Computed values

Ga-Zn-O in the amorphous phase (Ga:Zn at. ratio 1:5), O atom (neighbours Zn at 1.83 Å (which has 3 O), Zn at 1.90 Å (4 O), Zn at 1.94 Å (4 O); 2.76 Å from the defect) at an O vacancy holding one H (charge +1; as H on metal; the missing O was bonded to 1 Ga and 2 Zn; nearest metals Ga at 1.9 Å, Zn at 2.0 Å, Zn at 2.6 Å, Zn at 2.8 Å and Zn at 2.9 Å)
functional: LAK ΔSCF on r2SCAN geometries
remark: not checked against measurements; a learned potential made the glass; includes a lasting rearrangement of the glass; without the cell's charged background, about 0.2 eV higher per unit of positive charge
core-level O 1s binding-energy shift (relative to its element's mean in the defect-free film): -0.42 eV

silicon, complex of substitutional Sn and a Si self-interstitial, charge +1, spin 1/2, about Cs symmetry, nucleus: Sn with 5 Si at 2.52 to 2.68 Å, part of the defect, 2.68 Å from the atom with the most spin
functional: HSE
remark: this charge is never the stable one; rough, as it's sensitive to the k-mesh; the isotropic part lacks core polarization
isotropic ¹¹⁹Sn hyperfine coupling a: -14.0 MHz
axial ¹¹⁹Sn hyperfine coupling b (A∥ = a + 2b): -3.92 MHz

diffusion of the Al vacancy along the (01-12) twin boundary in corundum Al2O3, charge -3
functional: DD-PBE0
remark: not checked against measurements; no finite-size charge correction
migration barrier (along [2-1-10]): 0.87 eV
migration barrier (along [01-1-1]): 1.03 eV
migration barrier in the easiest direction minus the bulk's: -1.37 eV

monoclinic HfO2 [P21/c], interstitial N next to interstitial N, charge 0
functional: r²SCAN
remark: such values missed their lab check
initial-state O 1s binding-energy shift from the perfect crystal (one atom 2.8 Å from the defect's centre, the higher in value of 2 sorts there): 0.00 eV
initial-state O 1s binding-energy shift from the perfect crystal (one atom 3.0 Å from the defect's centre): -0.02 eV
initial-state O 1s binding-energy shift from the perfect crystal (one atom 3.2 Å from the defect's centre): 0.07 eV
initial-state O 1s binding-energy shift from the perfect crystal (one atom 4.4 Å from the defect's centre): 0.18 eV
initial-state O 1s binding-energy shift from the perfect crystal (one atom 4.6 Å from the defect's centre): 0.14 eV

bare Mo(110) slab, MoCl5 adsorbed on a full inhibitor layer of pentanenitrile (bound by BuCN → C5H8N* + ½ H2; 2.6 per nm²), less one molecule per cell,, 1.54 nm² cell, gas at 10 Pa
functional: transition-state theory on optB88-vdW//r2SCAN+rVV10
remark: not checked against measurements; with estimated vibrations
log10 of the equilibrium fractional coverage by the intact molecule, ignoring reactions (400 °C): 0.0

the gas-phase dissociative electron attachment e⁻ + GeMe3(NHMe) → GeMe2(NHMe) + CH3⁻
functional: r2SCAN-D4//ωB97X-D3(BJ)
remark: not checked against measurements
thermochemical threshold energy at 0 K: 3.12 eV

the transition state of the gas-phase protolysis Ru(dmpd)2 + HCl → Ru(dmpd)Cl + Hdmpd, singlet path, step 2 of 2; Hdmpd: 2,4-dimethyl-1,3-pentadiene, dmpd: 2,4-dimethylpentadienyl
functional: ωB97X-D3(BJ)
magnitude of the imaginary frequency: 156 cm-1
total Hirshfeld charge on the first reactant's atoms: 0.52 e

clean (100) surface of TiN, reaction HfCl3* → HfCl2* + Cl* (further dissociation; following HfCl4 → HfCl3* + Cl*; the grafted Hf is bonded to one N of the surface), 1.16 nm² cell
functional: transition-state theory on RPBE//r2SCAN+rVV10
remark: not checked against measurements; a lower path may exist; its electronic state is in doubt
log10 of the rate constant of crossing the barrier in s⁻¹ (100 °C): -3.6
log10 of the rate constant of crossing the barrier in s⁻¹ (200 °C): -0.2
log10 of the rate constant of crossing the barrier in s⁻¹ (300 °C): 2.0
log10 of the rate constant of crossing the barrier in s⁻¹ (400 °C): 3.5

outward diffusion of H at the ferromagnetic Ni(111) surface, 2.1 H atoms/nm², from its most stable site up to 2.15 Å deep to that on the surface
functional: rev-vdW-DF2
overall barrier (without zero-point energy): 0.11 eV
zero-point correction to the barrier: 0.05 eV
rate prefactor (300 °C): 8e+12 s⁻¹

Co–Tl pair (neutral atoms, isolated), lowest electronic state found, positive if the Tl end is positive
functional: scalar-relativistic r2SCAN
dipole moment (2.4 Å apart): 0.70 D

the gas-phase dissociation CoHF2⁻ → CoF2⁻ + H
functional: ωB97M-V//ωB97X-D3(BJ)
remark: not checked against measurements
dissociation energy at 0 K: 2.24 eV

the gas-phase ion-pair formation e⁻ + MoF4(NH2) → MoF4⁻ + NH2⁺ + e⁻
functional: CCSD(T)//ωB97X-D3(BJ)
remark: not checked against measurements; some of this molecule's thresholds have a large triples correction
thermochemical threshold energy at 0 K: 11.66 eV

Y-substituted wurtzite GaN (8.33% cation-site substitution), (0001) film at -3% biaxial strain, one quasi-random Ga44Y4N48 cell
functional: r2SCAN+rVV10
remark: this method missed its lab check
optical permittivity perpendicular to c: 5.42
optical permittivity along c: 5.78

gas-phase dissociative ionization e⁻ + Ti(NH2)(NMe2) → Ti(NH2) + NMe2⁺ + 2 e⁻
functional: CCSD(T)//ωB97X-D3(BJ)
remark: not checked against measurements; a structure keeps a stray imaginary mode; a ground state's spin is unsure; the ion is taken intact, though it has a lower isomer
thermochemical threshold energy at 0 K: 12.75 eV

an O vacancy with added 2 F near the interface of amorphous SiO2 on amorphous InGaZnO4, 0.8 Å into the amorphous InGaZnO4 from interface 1
functional: HISS
remark: one site in one model; not checked against measurements
binding energy (positive if bound) relative to 2 free F atoms (charge 0 before and after): 10.68 eV

underdense amorphous InGaZnO4 of density 5.24 g/cm³, O atom (bonded to 2 In and 1 Zn; 2.73 Å from the defect) at an O vacancy holding one H (charge +1; as H on metal; the missing O was bonded to 1 In and 2 Zn; nearest metals In at 1.9 Å, Zn at 2.2 Å, Zn at 2.3 Å, Zn at 3.3 Å and In at 4.1 Å)
functional: HSE06 on r2SCAN geometries
remark: such values missed their lab check; a learned potential made the glass; includes a lasting rearrangement of the glass
quadrupole coupling C_Q of ¹⁷O: 6.37 MHz